Formula	Space group	Case	Method	Interstitial hydrogen binding energy [eV]	Relaxation volume of one H interstitial [Å3]	Change in total magnetization of the cell upon insertion of one H atom [μB]
Ba8Pt5	Amm2	interstitial H	r2SCAN+rVV10	0.61	2.1	0.00